{"compound": "OH-terminated amorphous SiO₂ (4.1 OH nm⁻²)", "system": "band of the rock of CH3 bonded to C (2 modes per cell) at the reacting site after the step O-H* + SiMe3(NEt2) → O-SiMe2(NEt2)* + CH4, simulation cell of 1.5 nm²", "method": "PBEsol", "remark": "not checked against measurements; one small patch, and a learned potential made the glass; the product may have lower forms; rough, from few k-points", "in-plane infrared intensity Ix + Iy per cell [km/mol]": 36}